Boltzmann equation in r2SCAN+rVV10 predicts that Sc2SnTe4 (C2/m) has a Wigner coherence term as a fraction of the total lattice thermal conductivity at 300 K (r2SCAN, Boltzmann transport) of 8.06 % and a mean relative phonon linewidth at 300 K (dispersion-corrected r2SCAN) of 2.9 %.